Computed values

With SevenNet-l3i5 (machine-learned potential), we obtain for Rb3SbF6 in R3 (+2% biaxial strain parallel to (0001)) an energy difference ΔE with respect to the unstrained lattice of 2.777 meV atom⁻¹ and a direction-averaged in-plane stress σip (positive for tension) of 1.003 GPa.